Calculated properties

| crystal | space group | case | functional | remark | result |
|---|---|---|---|---|---|
| Sc4GaAl3N8 | Pm | neutral N vacancy (next to 2 Ga and 4 Sc), 32-atom cell | DFT (PBEsol) | - | mean outward displacement of first-shell atoms from the defect site 0.026 Å; displacement d_max of the most displaced host atom 0.074 Å |
| CrSe2 | P63/mmc | neutral Se vacancy, under +1% of biaxial strain in the (0001) plane, 24-atom cell | rev-vdW-DF2 | doubtful | mean outward displacement of first-shell atoms from the defect site 0.167 Å; displacement d_max of the most displaced host atom 0.245 Å |
| ordered Ta0.5Nb0.5N | No. 44 | neutral Ta-site vacancy (V_Ta), 32-atom supercell | DFT-LDA | - | mean outward displacement of first-shell atoms from the defect site 0.119 Å; displacement d_max of the most displaced host atom 0.141 Å |
| CdHgSSe | R3m | neutral S vacancy, under -3% of biaxial strain in the (0001) plane (on the ordered crystal's own axes), 28-atom cell | DFT (PBEsol) | - | mean outward displacement of first-shell atoms from the defect site -0.291 Å; displacement d_max of the most displaced host atom 0.752 Å |
| Ti2PtNiSi2 | No. 31 | neutral Ni antisite on the Si site (Ni_Si) (next to 1 Ni, 3 Pt and 5 Ti), 24-atom supercell | DFT (PBEsol) | - | mean outward displacement of first-shell atoms from the defect site -0.029 Å; displacement d_max of the most displaced host atom 0.113 Å |
| ordered Ni3Ge0.5Si0.5 | No. 123 | neutral Ni antisite on the Ge site (Ni_Ge), 32-atom supercell | DFT (PBEsol) | - | mean outward displacement of first-shell atoms from the defect site -0.011 Å; displacement d_max of the most displaced host atom 0.024 Å |
| Li2HfF6 (lithium hexafluorohafnate) | No. 162 | neutral Hf antisite on the Li site (Hf_Li), 27-atom supercell | DFT (PBE) | - | mean outward displacement of first-shell atoms from the defect site -0.001 Å; displacement d_max of the most displaced host atom 0.931 Å |
| InCl | Cmcm | neutral In vacancy, 24-atom cell | DFT (PBEsol) | - | mean outward displacement of first-shell atoms from the defect site 0.109 Å; displacement d_max of the most displaced host atom 0.189 Å |
| ordered Zr0.25Ti0.75O2 | No. 21 | neutral O-site vacancy (V_O) (site 2 of 3), 36-atom supercell | DFT (PBE) | - | mean outward displacement of first-shell atoms from the defect site 0.250 Å; displacement d_max of the most displaced host atom 0.291 Å |
| YNbO4 (yttrium niobate) | No. 13 | neutral O-site vacancy (V_O) (4-fold site), 24-atom supercell | DFT (PBEsol) | doubtful: the result may have an error that comes from the set-up or the analysis | mean outward displacement of first-shell atoms from the defect site -0.020 Å |
| AlCl3 | C2/m | neutral Cl vacancy (site 2 of 2), under +2.4% of biaxial strain in the (001) plane, 32-atom cell | PBE+D3(BJ) | - | mean outward displacement of first-shell atoms from the defect site -0.003 Å; displacement d_max of the most displaced host atom 0.162 Å |
| SrPd3O4 | No. 223 | neutral Sr-site vacancy (V_Sr), 32-atom supercell | r2SCAN meta-GGA | - | mean outward displacement of first-shell atoms from the defect site 0.022 Å; displacement d_max of the most displaced host atom 0.057 Å |
| Ru4Pb3Si | R3 | neutral Si vacancy, 32-atom cell | DFT (PBEsol) | - | mean outward displacement of first-shell atoms from the defect site 0.039 Å; displacement d_max of the most displaced host atom 0.311 Å |
| A15 triniobium aluminide | - | neutral Al-site vacancy (V_Al), 32-atom supercell | r2SCAN meta-GGA | - | mean outward displacement of first-shell atoms from the defect site 0.013 Å; displacement d_max of the most displaced host atom 0.019 Å |
| Pt3Pd3GeSi2 | No. 157 | neutral Si-site vacancy (V_Si), 27-atom supercell | DFT (PBE) | - | mean outward displacement of first-shell atoms from the defect site -0.056 Å; displacement d_max of the most displaced host atom 0.154 Å |
| ordered W0.5Mo0.5Te2 | No. 11 | neutral Te-site vacancy (V_Te) (site 2 of 4), 24-atom supercell | rVV10 | - | mean outward displacement of first-shell atoms from the defect site 0.097 Å; displacement d_max of the most displaced host atom 0.149 Å |